compound & system & theory & remark & log10 of the reaction probability per collision from the gas (300 °C, if the layer doesn't block it) \\
\hline
the reaction N2H4* → NH2NH* + H* on Ir(111) precovered with 7.8 CO per nm² & 1.03 nm² cell & harmonic transition-state theory on optB88-vdW//rev-vdW-DF2 & the same calculation in rev-vdW-DF2 missed its lab check on clean surfaces' barriers; the layer rearranges into a higher form than its reference, and a lower one may exist; any barrier to entering the layer is left out & -0.1 \\
NH$_3$* → NH$_2$* + H* on acac-precovered Rh(211) (1.7 acac/nm²) & 1.78 nm² cell, acac: acetylacetonate & harmonic transition-state theory on rev-vdW-DF2 & this method missed its lab check on clean surfaces' barriers; any barrier to entering the layer is left out & -0.4 \\
splitting of surface-bound CH$_3$CH(CH$_3$)OH into surface-bound CH$_3$CH(CH$_3$)O and one H adatom on Mo(110) with C6H5C2H5 preadsorbed at an areal density of 1.7 nm⁻² & 1.75 nm² cell, PhEt: ethylbenzene & harmonic transition-state theory on RPBE//rev-vdW-DF2 & the search may have missed a lower arrangement of the layer; any barrier to entering the layer is left out; may be too fast, as any rise to the separated fragments isn't counted & -8.4 \\
Ru(acac)2(CO)$_2$* → Ru(acac)(CO)$_2$* + acac* step on Ru(0001) with 7.5 O per 100 Å² preadsorbed & 1.59 nm² cell, acac: acetylacetonate & harmonic transition-state theory on optB88-vdW//rev-vdW-DF2 & the same calculation in rev-vdW-DF2 missed its lab check on clean surfaces' barriers; any barrier to entering the layer is left out; only an estimate, as no saddle converged; may be too fast, as any rise to the separated fragments isn't counted & 0.0 \\